First-principles data

At the DFT-PBEsol level, Ni3Zn2PtCu9 (Cm, monoclinic) shows a calculated bandgap of 0.00 eV.

At the DD-RSH-CAM level, Ta2SnO6 (C2/m) (-2.4% biaxial strain in the (001) plane) shows a calculated bandgap of 3.80 eV.

At the DFT-HSE06 level, Mn2N (P-31m, trigonal) shows a calculated bandgap of 0.00 eV.

At the DFT-r2SCAN level, WMo2CrC4 (Amm2, orthorhombic) shows a calculated bandgap of 0.00 eV.

According to HSE12s, AgZn5 (Cmmm, orthorhombic) has a calculated bandgap of 0.00 eV.

At the DFT-PBEsol level, Lu2NiIrAl4 (Amm2, orthorhombic) (+1.5% biaxial strain in the (010) plane) shows a calculated bandgap of 0.00 eV.

At the PBE0 level, ordered InAs0.875Sb0.125 (R3, rhombohedral) (-3% uniaxial strain along [11-20]) shows a calculated bandgap of 0.65 eV.

According to TASK, ZnHfO3 (R-3) has a calculated bandgap of 5.80 eV.

As measured, TiO2 (I41/amd) has a band gap of 3.2 eV (anatase). According to B3LYP, anatase TiO2 has a calculated bandgap of 3.98 eV.

At the DFT-PBEsol level, TiMoCN (P4/mmm) shows a calculated bandgap of 0.00 eV.

At the DFT-HSE06 level, Hf3WN6 (Cmc21) shows a calculated bandgap of 2.66 eV.

At the evGW@r2SCAN level, OsCl4 (Cmmm, orthorhombic) shows a calculated bandgap of 2.98 eV.

According to r2SCAN+D3(BJ), TeP2O6F2 (P-3) (+2% biaxial strain in the (0001) plane) has a calculated bandgap of 4.09 eV.

According to WC, Fe5Pb (Cmmm, orthorhombic) has a calculated bandgap of 0.00 eV.

At the HSEsol level, Li2SrPH (Cmcm, orthorhombic) shows a calculated bandgap of 2.07 eV.

At the DFT-r2SCAN level, Sn6NO (R-3, rhombohedral) shows a calculated bandgap of 0.00 eV.

At the DFT-r2SCAN level, CsHTe (P21/m, monoclinic) (at 0.5 GPa) shows a calculated bandgap of 2.64 eV.

According to SOGGA, HfZrVN2 (Cm, monoclinic) has a calculated bandgap of 0.00 eV.

According to DFT-HSE06, VMoBr6 (R-3, rhombohedral) has a calculated bandgap of 1.47 eV.

Measurements on Mg0.5Zn0.5O (alloy) find a band gap of 4.5 eV (film). At the DFT-PBEsol level, ordered Mg0.5Zn0.5O (P3m1, trigonal) (-3% uniaxial strain along [11-20]) shows a calculated bandgap of 1.63 eV.

At the r2SCAN50 level, KAlBiH (P3m1, trigonal) shows a calculated bandgap of 3.59 eV.

At the r2SCAN+rVV10 level, CoPdAs (F-43m, cubic) shows a calculated bandgap of 0.00 eV.

According to DFT-HSE06, Cu3Al (P63/mmc, hexagonal) has a calculated bandgap of 0.00 eV.

According to HISS, HfTiTa2Se2Te6 (P1, triclinic) has a calculated bandgap of 0.00 eV.

At the HSE06+D3 level, C16H4Cl4N4 (P-1, triclinic) (at 1.5 GPa) shows a calculated bandgap of 2.29 eV.

Experimentally, Si0.5Ge0.5 (alloy, amorphous) has an optical gap of 1.45 eV (film, hydrogenated a-Si,Ge:H, about 50 at.% Ge, glow discharge, Tauc plot). At the DFT-HSE06 level, zinc-blende Si0.5Ge0.5 shows a calculated bandgap of 1.13 eV.

At the DFT-HSE06 level, ordered Cd0.5Hg0.5Te (P4/mmm, tetragonal) shows a calculated bandgap of 0.00 eV.

According to MS2, HfWMn4 (F-43m) (on the lattice of TiWMn4) has a calculated bandgap of 0.00 eV.

At the DFT-HSE06 level, Zn2HgTe3 (P1, triclinic) (+2.4% uniaxial strain along [001], other dimensions held) shows a calculated bandgap of 0.52 eV.

At the DFT-r2SCAN level, Fr4K2ICl5 (P-3m1, trigonal) shows a calculated bandgap of 3.84 eV.

At the DFT-r2SCAN level, K2Pb2AsP (R3m, rhombohedral) shows a calculated bandgap of 0.59 eV.

According to WC, Cs3MoO3F3 (R3, rhombohedral) has a calculated bandgap of 4.09 eV.